Within PET-MAD-S 1.6 (machine-learned potential), aluminum gallium phosphide (Al5GaP6) (P31m, #157) is found to have a volume of 20.5 Å³/atom.